{"compound": "amorphous In-Ga-O with In:Ga = 3:1", "system": "In atom (with a share of the trapped electrons; neighbours O at 2.11, 2.12, 2.17 and 2.19 Å; nearest metal Ga at 2.91 Å; 2.16 Å from the defect) at an O vacancy (charge 0; the missing O was bonded to 2 In and 1 Ga; nearest metals Ga at 1.6 Å, In at 2.2 Å, In at 2.6 Å, Ga at 3.0 Å and In at 3.6 Å)", "method": "HSE06 ΔSCF on r2SCAN geometries", "remark": "not checked against measurements; a learned potential made the glass", "In 3d core-level binding energy shift relative to the In average in the defect-free film [eV]": -0.42}
{"compound": "amorphous oxide with a metal composition of In:Ga:Zn = 2:1:1", "system": "In atom (with a share of the trapped electrons; neighbours O at 2.06, 2.08 and 2.18 Å; nearest metal In at 2.81 Å; 1.26 Å from the defect) at an O vacancy (charge 0; the missing O was bonded to 2 In and 2 Zn; nearest metals In at 1.3 Å, In at 1.8 Å, Zn at 2.3 Å, Zn at 2.7 Å and Ga at 3.5 Å)", "method": "HSE06 ΔSCF on r2SCAN geometries", "remark": "not checked against measurements; a learned potential made the glass; includes a lasting rearrangement of the glass", "In 3d core-level binding energy shift relative to the In average in the defect-free film [eV]": -0.23}
{"compound": "non-crystalline Al2O3 layer over a non-crystalline In3GaZn2O8 underlayer", "system": "In atom (bonded to 4 O at 2.04 to 2.12 Å; 3.6 Å from the defect's centre; 4.9 Å into the amorphous In3GaZn2O8 from the interface) at an O vacancy with added 2 H (charge +3; spin moment 1 μB; 1.9 Å into the amorphous In3GaZn2O8 from the interface) in a stack", "method": "r2SCAN ΔSCF on HSE06 geometries", "remark": "atoms' shifts narrowly missed their lab check; one small model of the interface; the mean of any spin-split line; includes a wider rearrangement of the stack; the passivant doesn't stay bonded at the defect", "change in the same atom's In 3d binding energy on introducing the defect [eV]": 1.24}
{"compound": "CuAu-I ordered As2GaIn", "system": "pair made of a vacancy on the Ga sublattice and a vacancy on the As sublattice, In and Ga in alternate (001) planes (the real alloy is mostly random), charge -2, atom: In with 3 As at 2.69 to 2.76 Å and 1 In at 3.02 Å, 2.1 Å from the defect", "method": "HSE06 ΔSCF on r2SCAN geometries", "remark": "such values missed their lab check, which had only other elements; one k-point can split like atoms by about 0.3 eV", "In 3d binding energy shift with respect to the pristine bulk [eV]": -0.38}
{"compound": "low-density amorphous InGaZnO4 (5.53 g/cm³)", "system": "In atom (neighbours O at 2.04, 2.09, 2.29 and 2.44 Å; H at 1.72 Å; nearest metal Zn at 3.12 Å; 1.72 Å from the defect) at an O vacancy holding two H (charge 0; as two H on metals; the missing O was bonded to 2 In and 1 Zn; nearest metals In at 2.0 Å, Zn at 2.1 Å, In at 2.1 Å, Zn at 3.6 Å and Zn at 3.6 Å)", "method": "r2SCAN ΔSCF", "remark": "not checked against measurements; a learned potential made the glass", "In 3d core-level binding energy shift relative to the In average in the defect-free film [eV]": -0.20}
{"compound": "amorphous In-Ga-Zn oxide (In:Ga:Zn = 1:2:1)", "system": "In atom (neighbours O at 2.13, 2.14, 2.18, 2.21, 2.21 and 2.46 Å; nearest metal Zn at 3.22 Å; 2.63 Å from the defect) at interstitial H (charge +1; as a hydroxyl; nearest metals Zn at 2.4 Å, In at 2.6 Å, In at 2.6 Å, Ga at 2.9 Å and Ga at 3.0 Å)", "method": "LAK ΔSCF on r2SCAN geometries", "remark": "not checked against measurements; a learned potential made the glass; without the cell's charged background, about 0.2 eV higher per unit of positive charge", "In 3d core-level binding energy shift relative to the In average in the defect-free film [eV]": 0.36}
{"compound": "amorphous HfO2 on amorphous InGa3Zn2O8", "system": "In atom (bonded to 6 O at 2.03 to 2.48 Å; 3.9 Å from the defect's centre; 3.6 Å into the amorphous InGa3Zn2O8 from the interface) at C on O's site with added H (charge +3; 0.7 Å into the amorphous InGa3Zn2O8 from the interface) in a stack", "method": "PBEsol ΔSCF on HSE06 geometries", "remark": "atoms' shifts narrowly missed their lab check; one small model of the interface; includes a wider rearrangement of the stack; atoms move off their sites; a lower structure may be missing", "In 3d binding energy shift relative to the average inside the defect-free amorphous InGa3Zn2O8 [eV]": 0.39, "In 3d ΔBE (initial-state part, ref. mean BE inside a-InGa3Zn2O8 without the defect) [eV]": 0.41, "In 3d CLS, screening part (ref. mean line inside defect-free a-InGa3Zn2O8) [eV]": -0.02}
{"compound": "bixbyite indium sesquioxide", "space_group": "No. 206", "system": "Ta substitutional on In, charge +2, on the In site with 6 O at 2.13 to 2.23 Å, atom: In with 6 O at 2.15 to 2.31 Å, 3.4 Å from the defect", "method": "PBEsol ΔSCF on r2SCAN geometries", "remark": "such values missed their lab check, which had only other elements", "In 3d BE shift referenced to the same crystallographic site in the pristine host [eV]": 0.80, "In 3d XPS chemical shift vs. the mean of all indium sites in the defect-free crystal [eV]": 0.77}
{"compound": "amorphous In-Zn-O with In:Zn = 1:2", "system": "metal atom (of those within 4 Å) whose 1s level changes most at an O vacancy (charge +2)", "method": "r2SCAN ΔSCF", "remark": "not checked against measurements; a learned potential made the glass; without the cell's charged background, about 0.2 eV higher per unit of positive charge; some sites aren't minima in HSE06; some sites include a lasting rearrangement of the glass", "mean In 3d core-level binding-energy shift over 4 In sites (relative to the In mean in the defect-free film) [eV]": 0.37, "minimum In 3d core-level binding-energy shift over 4 In sites (relative to the In mean in the defect-free film) [eV]": 0.20, "In 3d core-level binding energy shift relative to the In average in the defect-free film (maximum over 4 sites where the atom is In) [eV]": 0.55}
{"compound": "amorphous oxide with a metal composition of In:Ga:Zn = 10:1:1", "system": "In atom (neighbours O at 2.04, 2.08, 2.23, 2.23, 2.27 and 2.52 Å; nearest metal In at 3.11 Å), defect-free, melt-quenched sample 3", "method": "r2SCAN ΔSCF", "remark": "not checked against measurements; a learned potential made the glass", "In 3d core-level binding energy shift relative to the In average in the defect-free film [eV]": -0.15}
{"compound": "diamond cubic Si", "space_group": "Fd-3m", "system": "In on Si's site next to S on Si's site, charge +1, atom: In with 3 Si at 2.51 Å and 1 S at 2.73 Å, part of the defect", "method": "HSE06 ΔSCF on r2SCAN geometries", "remark": "such values missed their lab check, which had only other elements; one k-point can split like atoms by about 0.3 eV", "In 3d core-level shift with respect to In_Si in the -1 charge state [eV]": 1.32}
{"compound": "amorphous oxide with a metal composition of In:Ga:Zn = 4:2:3", "system": "nearest metal to an H on metal at an O vacancy holding one H (charge +1)", "method": "HSE06 ΔSCF on r2SCAN geometries", "remark": "not checked against measurements; a learned potential made the glass; without the cell's charged background, about 0.2 eV higher per unit of positive charge", "mean In 3d core-level binding-energy shift over 7 In sites (relative to the In mean in the defect-free film) [eV]": 0.17, "minimum In 3d core-level binding-energy shift over 7 In sites (relative to the In mean in the defect-free film) [eV]": -0.30, "In 3d core-level binding energy shift relative to the In average in the defect-free film (maximum over 7 sites where the atom is In) [eV]": 0.71, "site-averaged indium 3d core-electron binding energy shift (ΔCEBE) for the 4 sites bonded to 4 oxygen and 1 hydrogen atoms, relative to the indium mean in the defect-free film [eV]": 0.32, "site-averaged indium 3d core-electron binding energy shift (ΔCEBE) for the 3 sites bonded to 5 oxygen and 1 hydrogen atoms, relative to the indium mean in the defect-free film [eV]": -0.02}
{"compound": "amorphous In-Zn-O with In:Zn = 1:5", "system": "In atom (neighbours O at 2.07, 2.10, 2.12, 2.13 and 2.15 Å; nearest metal Zn at 3.04 Å), defect-free, melt-quenched sample 2", "method": "HSE06 ΔSCF on r2SCAN geometries", "remark": "not checked against measurements; a learned potential made the glass", "In 3d core-level binding energy shift relative to the In average in the defect-free film [eV]": -0.14}
{"compound": "amorphous oxide with a metal composition of In:Ga:Zn = 2:2:1", "system": "In atom (neighbours O at 2.11, 2.15, 2.16, 2.18 and 2.18 Å; nearest metal Ga at 3.06 Å), defect-free, melt-quenched sample 2", "method": "LAK ΔSCF on r2SCAN geometries", "remark": "not checked against measurements; a learned potential made the glass", "In 3d core-level binding energy shift relative to the In average in the defect-free film [eV]": 0.38}
{"compound": "HfO2 on InP(001) with In termination", "system": "In atom (bonded to 1 H at 1.75 Å, 2 O at 2.19 to 2.43 Å and 2 P at 2.51 to 2.58 Å; 0.9 Å into the InP from the interface) in a stack", "method": "r2SCAN ΔSCF on HSE06 geometries", "remark": "atoms' shifts narrowly missed their lab check; one small model of the interface", "In 3d core-electron binding energy shift (ΔCEBE), with the InP interior average set to zero [eV]": -0.30}
{"compound": "amorphous In-Zn-O with In:Zn = 5:1", "system": "In atom (neighbours O at 2.06, 2.12, 2.12, 2.26, 2.36 and 2.58 Å; nearest metal Zn at 2.92 Å), defect-free, melt-quenched sample 1", "method": "r2SCAN ΔSCF", "remark": "not checked against measurements; a learned potential made the glass", "In 3d core-level binding energy shift relative to the In average in the defect-free film [eV]": 0.32}
{"compound": "amorphous oxide with a metal composition of In:Ga:Zn = 3:1:1", "system": "In atom (neighbours O at 2.13, 2.16, 2.20, 2.26 and 2.57 Å; H at 1.79 Å; nearest metal Ga at 3.01 Å; 1.79 Å from the defect) at interstitial H (charge -1; as H on metal; nearest metals In at 1.8 Å, Ga at 1.8 Å, In at 3.1 Å, Ga at 3.1 Å and In at 3.4 Å)", "method": "HSE06 ΔSCF on r2SCAN geometries", "remark": "not checked against measurements; a learned potential made the glass; usually not the lowest form at this charge; without the cell's charged background, about 0.2 eV higher per unit of positive charge", "In 3d core-level binding energy shift relative to the In average in the defect-free film [eV]": -0.32}
{"compound": "amorphous In-Ga-Zn oxide (In:Ga:Zn = 5:1:3)", "system": "In atom (with a share of the trapped electrons; neighbours O at 2.18, 2.19, 2.28, 2.31 and 2.52 Å; nearest metal In at 2.91 Å; 1.89 Å from the defect) at an O vacancy holding one H (charge -1; as H on metal; the missing O was bonded to 2 In, 1 Ga and 1 Zn; nearest metals In at 1.8 Å, In at 1.9 Å, In at 2.7 Å, In at 3.3 Å and Ga at 3.6 Å)", "method": "r2SCAN ΔSCF", "remark": "not checked against measurements; a learned potential made the glass; it may ionize in a larger cell; metals trap two of the electrons, and in HSE06 such forms are almost never as stable as charge +1; without the cell's charged background, about 0.2 eV higher per unit of positive charge", "In 3d core-level binding energy shift relative to the In average in the defect-free film [eV]": -0.37}
{"compound": "amorphous In-Ga-O with In:Ga = 1:2", "system": "In atom (neighbours O at 2.08, 2.14, 2.20, 2.30 and 2.57 Å; H at 1.77 Å; nearest metal Ga at 3.05 Å; 1.77 Å from the defect) at an O vacancy holding one H (charge -1; as H on metal; the missing O was bonded to 4 In; nearest metals In at 2.0 Å, In at 2.1 Å, In at 2.2 Å, In at 2.8 Å and Ga at 3.3 Å)", "method": "r2SCAN ΔSCF", "remark": "not checked against measurements; a learned potential made the glass; metals trap two of the electrons, and in HSE06 such forms are almost never as stable as charge +1; without the cell's charged background, about 0.2 eV higher per unit of positive charge", "In 3d core-level binding energy shift relative to the In average in the defect-free film [eV]": -0.34}
{"compound": "amorphous oxide with a metal composition of In:Ga:Zn = 4:1:1", "system": "In atom (neighbours O at 2.04, 2.12, 2.12 and 2.31 Å; H at 1.87 Å; nearest metal Zn at 3.19 Å; 1.87 Å from the defect) at an O vacancy holding one H (charge +1; as H on metal; the missing O was bonded to 3 In and 1 Zn; nearest metals In at 2.0 Å, In at 2.2 Å, Zn at 2.3 Å, In at 2.4 Å and Zn at 3.2 Å)", "method": "LAK ΔSCF on r2SCAN geometries", "remark": "not checked against measurements; a learned potential made the glass; without the cell's charged background, about 0.2 eV higher per unit of positive charge", "In 3d core-level binding energy shift relative to the In average in the defect-free film [eV]": 0.19}
{"compound": "fully strained In0.5Al0.5As on (001) In0.5Ga0.5As", "system": "In atom (bonded to 4 As at 2.62 Å; 6.6 Å into the In0.5Al0.5As from the interface) in a stack", "method": "PBEsol ΔSCF on HSE06 geometries", "remark": "atoms' shifts narrowly missed their lab check; one small model of the interface; the alloy is an ordered stand-in; includes this model's interface dipole", "In 3d core-electron binding energy shift (ΔCEBE), with the In0.5Ga0.5As interior average set to zero [eV]": 0.08, "initial-state ΔBE(In 3d) vs. mean line in the In0.5Ga0.5As interior [eV]": 0.04, "screening contribution to the In 3d binding energy shift relative to the average in the In0.5Ga0.5As interior [eV]": 0.04}
{"compound": "amorphous In-Ga-Zn oxide (In:Ga:Zn = 1:1:4)", "system": "In atom (neighbours O at 2.12, 2.13, 2.14, 2.22 and 2.37 Å; nearest metal Zn at 3.27 Å), defect-free, quenched sample 3", "method": "LAK ΔSCF on r2SCAN geometries", "remark": "not checked against measurements; a learned potential made the glass", "In 3d core-level binding energy shift relative to the In average in the defect-free film [eV]": 0.31}
{"compound": "amorphous In-Ga-Zn oxide (In:Ga:Zn = 2:1:3)", "system": "In atom (with a share of the trapped electrons; neighbours O at 2.08, 2.21, 2.26, 2.28 and 2.37 Å; nearest metal Ga at 2.80 Å; 1.86 Å from the defect) at an O vacancy (charge 0; the missing O was bonded to 1 In, 1 Ga and 2 Zn; nearest metals Ga at 1.7 Å, In at 1.9 Å, Zn at 2.0 Å, Zn at 2.6 Å and Ga at 2.8 Å)", "method": "HSE06 ΔSCF on r2SCAN geometries", "remark": "not checked against measurements; a learned potential made the glass; it may ionize in a larger cell", "In 3d core-level binding energy shift relative to the In average in the defect-free film [eV]": -0.78}
{"compound": "amorphous In-Zn oxide (In:Zn = 1:3)", "system": "In atom (with a share of the trapped electrons; neighbours O at 2.10, 2.10, 2.11 and 2.11 Å; nearest metal Zn at 2.95 Å; 2.48 Å from the defect) at an O vacancy (charge 0; the missing O was bonded to 2 In and 2 Zn; nearest metals In at 1.7 Å, Zn at 2.3 Å, In at 2.5 Å, Zn at 2.6 Å and Zn at 3.1 Å)", "method": "LAK ΔSCF on r2SCAN geometries", "remark": "not checked against measurements; a learned potential made the glass; it may ionize in a larger cell; includes a lasting rearrangement of the glass", "In 3d core-level binding energy shift relative to the In average in the defect-free film [eV]": 0.07}